Simulation summary

Task: estimate the hybrid DFT (HSE06) result for AgTaF$_{6}$ (P4$_{2}$/mcm, tetragonal).
Answer: calculated direct band gap 5.56 eV

Task: estimate the DFT (PBE) result for Pt$_{2}$B (P-3m1, trigonal).
Answer: magnetization M 0.00 μ_B/atom